Task: estimate the r2SCAN result for LaYCrO6 in P-1.
Answer: theoretical density 5.25 g cm⁻³, formation energy with respect to competing phases 0 meV per atom and cohesive energy of the solid 6.20 eV/atom

Q: What does r2SCAN+rVV10 give for AgBi3 in P-1?
A: The theoretical density is 9.90 g cm⁻³, the formation energy with respect to competing phases is 28 meV per atom, the cohesive energy of the solid is 2.67 eV/atom and the DOS at the Fermi level is 0.18 per eV per atom.